Q: What does ωB97X-D3(BJ) give for gaseous RuCl3(NH2)⁺ (doublet, cation of: amidotrichlororuthenium)?
A: The max. bond angle Cl-Ru-N is 111 deg.